formula; case; theory; remark; result
Ag_6/Ge(100)-p(2×2), clean, asymmetric dimers; lowest form found, unreacted with the surface; HSE06+D3(BJ)//r2SCAN+rVV10; "the same calculation in r2SCAN+rVV10 missed its lab check; may include a change of the surface itself; the program warned about an electronic state"; average adatom–adatom binding energy per atom of the cluster, isolated-adatom reference (positive = attractive) 0.43 eV
iridium cluster containing 4 atoms, supported on tantalum(110); lowest form found, unreacted with the surface; PBEsol; the same calculation in r2SCAN+rVV10 missed its lab check; "average adatom–adatom binding energy per atom of the cluster, isolated-adatom reference (positive = attractive) -0.06 eV; ΔE for detaching one adatom to infinite separation on the surface 0.04 eV; E_f/atom, referenced to the bulk metal -0.51 eV; mean adsorption energy per atom relative to free atoms (positive = exothermic) 8.89 eV; energy to split into supported clusters of 2 and 2 atoms 0.33 eV"
W ad-cluster of 6 atoms on a freestanding MoS2 sheet one layer thick, lacking one in 16 of its top S atoms; lowest form found, unreacted with the surface; PBEsol; "the same calculation in r2SCAN+rVV10 missed its lab check; each separated part has a vacancy of its own"; average adatom–adatom binding energy per atom of the cluster, isolated-adatom reference (positive = attractive) 1.00 eV
a 2-atom Al cluster on bare GaN(10-10); lowest form found, unreacted with the surface; PBEsol; the same calculation in r2SCAN+rVV10 missed its lab check; "average adatom–adatom binding energy per atom of the cluster, isolated-adatom reference (positive = attractive) 0.40 eV; ΔE for detaching one adatom to infinite separation on the surface 0.81 eV; E_f/atom, referenced to the bulk metal 0.45 eV; mean adsorption energy per atom relative to free atoms (positive = exothermic) 3.36 eV"
clean α-Al2O3(0001) surface with an adsorbed Ag_6 cluster; lowest form found, unreacted with the surface; r2SCAN+rVV10; "this method missed its lab check; the flat form isn't level"; "average adatom–adatom binding energy per atom of the cluster, isolated-adatom reference (positive = attractive) 1.33 eV; ΔE for detaching one adatom to infinite separation on the surface 2.07 eV; E_f/atom, referenced to the bulk metal 0.95 eV; mean adsorption energy per atom relative to free atoms (positive = exothermic) 2.22 eV; energy to split into supported clusters of 4 and 2 atoms 1.47 eV; energy to split into supported clusters of 3 and 3 atoms 2.53 eV"
cluster of 4 Co atoms on Co(0001); lowest form found, unreacted with the surface; r2SCAN+rVV10; this method missed its lab check; "average adatom–adatom binding energy per atom of the cluster, isolated-adatom reference (positive = attractive) 0.26 eV; ΔE for detaching one adatom to infinite separation on the surface 0.39 eV; mean adsorption energy per atom relative to free atoms (positive = exothermic) 4.21 eV; energy to split into supported clusters of 2 and 2 atoms 0.76 eV"
4-atom Ni cluster on the bare m-HfO2(-111) surface; lowest form found, unreacted with the surface; rev-vdW-DF2; "the same calculation in r2SCAN+rVV10 missed its lab check; rests on an intact structure that is metastable against reacting with the surface"; "average adatom–adatom binding energy per atom of the cluster, isolated-adatom reference (positive = attractive) 1.31 eV; ΔE for detaching one adatom to infinite separation on the surface 2.01 eV"
clean Ti-terminated TiN(111) surface with an adsorbed Mn_3 cluster; lowest form found, unreacted with the surface; RPBE; "the same calculation in r2SCAN+rVV10 missed its lab check; the program warned about an electronic state; the slab's magnetism may be an artefact"; "average adatom–adatom binding energy per atom of the cluster, isolated-adatom reference (positive = attractive) 0.24 eV; ΔE for detaching one adatom to infinite separation on the surface 0.70 eV; mean adsorption energy per atom relative to free atoms (positive = exothermic) 2.96 eV"
a 5-atom Sn cluster on monolayer WSe2; lowest form found, unreacted with the surface; rev-vdW-DF2; the same calculation in r2SCAN+rVV10 missed its lab check; "average adatom–adatom binding energy per atom of the cluster, isolated-adatom reference (positive = attractive) 1.65 eV; ΔE for detaching one adatom to infinite separation on the surface 2.16 eV; energy to split into supported clusters of 3 and 2 atoms 2.83 eV"
Ag_4 adsorbed on 4H-SiC(0001) precovered with 1 ML of H (one atop each topmost Si); lowest form found, unreacted with the surface; PBEsol; the same calculation in r2SCAN+rVV10 missed its lab check; "average adatom–adatom binding energy per atom of the cluster, isolated-adatom reference (positive = attractive) 1.14 eV; ΔE for detaching one adatom to infinite separation on the surface 1.75 eV; E_f/atom, referenced to the bulk metal 1.54 eV; mean adsorption energy per atom relative to free atoms (positive = exothermic) 1.55 eV; energy to split into supported clusters of 2 and 2 atoms 1.06 eV"
a 3-atom Ti cluster on α-cristobalite SiO2(101) with 4.9 single silanols per nm²; lowest form found, unreacted with the surface; r2SCAN+rVV10; "this method missed its lab check; rests on an intact structure that is metastable against reacting with the surface; the flat form isn't level"; "average adatom–adatom binding energy per atom of the cluster, isolated-adatom reference (positive = attractive) 1.34 eV; E_f/atom, referenced to the bulk metal 2.59 eV; mean adsorption energy per atom relative to free atoms (positive = exothermic) 2.29 eV"
molybdenum cluster containing 6 atoms, supported on aluminum(111); lowest form found, unreacted with the surface; RPBE; "the same calculation in r2SCAN+rVV10 missed its lab check; rests on an intact structure that is metastable against reacting with the surface"; "average adatom–adatom binding energy per atom of the cluster, isolated-adatom reference (positive = attractive) 1.53 eV; ΔE for detaching one adatom to infinite separation on the surface 2.24 eV; E_f/atom, referenced to the bulk metal 1.47 eV; mean adsorption energy per atom relative to free atoms (positive = exothermic) 4.18 eV; energy to split into supported clusters of 4 and 2 atoms 2.12 eV; energy to split into supported clusters of 3 and 3 atoms 1.84 eV"
clean α-MoO3(010) surface with an adsorbed Mo_4 cluster; lowest form found, unreacted with the surface; r2SCAN+rVV10; "this method missed its lab check; an atom lies within the surface; a larger cell may hold a lower, longer shape; the program warned about an electronic state"; "average adatom–adatom binding energy per atom of the cluster, isolated-adatom reference (positive = attractive) 0.15 eV; ΔE for detaching one adatom to infinite separation on the surface -0.22 eV; E_f/atom, referenced to the bulk metal 1.02 eV; mean adsorption energy per atom relative to free atoms (positive = exothermic) 4.97 eV; energy to split into supported clusters of 2 and 2 atoms -0.88 eV"
4-atom Ir nanocluster on β-Si3N4(10-10) whose surface holds 4.5 NH2 and 4.5 NH per nm²; lowest form found, unreacted with the surface; PBEsol; "the same calculation in r2SCAN+rVV10 missed its lab check; an atom lies within the surface; may include a change of the surface itself; rests on an intact structure that is metastable against reacting with the surface"; "average adatom–adatom binding energy per atom of the cluster, isolated-adatom reference (positive = attractive) 1.90 eV; ΔE for detaching one adatom to infinite separation on the surface 3.31 eV"
In_5 cluster on the clean ZrN(100) surface; lowest form found, unreacted with the surface; PBEsol; the same calculation in r2SCAN+rVV10 missed its lab check; "average adatom–adatom binding energy per atom of the cluster, isolated-adatom reference (positive = attractive) 0.42 eV; ΔE for detaching one adatom to infinite separation on the surface 0.23 eV; mean adsorption energy per atom relative to free atoms (positive = exothermic) 2.78 eV; energy to split into supported clusters of 3 and 2 atoms 0.40 eV"
Co_2/graphene; lowest form found, unreacted with the surface; PBEsol; the same calculation in r2SCAN+rVV10 missed its lab check; "average adatom–adatom binding energy per atom of the cluster, isolated-adatom reference (positive = attractive) 0.65 eV; ΔE for detaching one adatom to infinite separation on the surface 1.30 eV; E_f/atom, referenced to the bulk metal 3.41 eV; mean adsorption energy per atom relative to free atoms (positive = exothermic) 2.41 eV"